{"compound": "amorphous In-Ga-Zn oxide (In:Ga:Zn = 2:1:1)", "system": "H on metal at interstitial H (charge -1)", "method": "HSE06 on r2SCAN geometries", "remark": "such values missed their lab check, which had only other elements; a learned potential made the glass; some sites aren't minima in HSE06; some sites include a lasting rearrangement of the glass; most sites probably have a lower form", "mean abs(C_Q) for ²H over 32 sites [MHz]": 0.061, "smallest absolute ²H quadrupole coupling constant C_Q among 32 sites [MHz]": 0.032, "max abs(C_Q) for ²H over 32 sites [MHz]": 0.084, "²H NQCC (C_Q) magnitude scatter (1σ, N = 32 sites) [MHz]": 0.015, "mean abs(C_Q) of ²H over 4 sites coordinated by 1 In [MHz]": 0.057, "mean abs(C_Q) of ²H over 7 sites coordinated by 2 In [MHz]": 0.062}
{"compound": "a-InZnO (In:Zn = 1:5)", "system": "hydroxyl's H at interstitial H (charge -1; with two electrons trapped on metals)", "method": "r²SCAN", "remark": "such values missed their lab check, which had only other elements; a learned potential made the glass; most sites may ionize in a larger cell; some sites include a lasting rearrangement of the glass; most sites are probably less stable than at charge +1", "size of the quadrupole coupling C_Q of ²H, mean over the 11 sites where its O is bonded to 3 Zn [MHz]": 0.229}
{"compound": "amorphous multicomponent oxide with In, Ga and Zn cations in a mole ratio of 1:1:2", "system": "H on metal at an O vacancy holding one H (charge -1; with two electrons trapped on metals)", "method": "r²SCAN", "remark": "such values missed their lab check, which had only other elements; a learned potential made the glass; most sites may ionize in a larger cell; some sites include a lasting rearrangement of the glass; most sites are probably less stable than at charge +1", "mean abs(C_Q) of ²H over 7 sites coordinated by 2 Zn [MHz]": 0.052}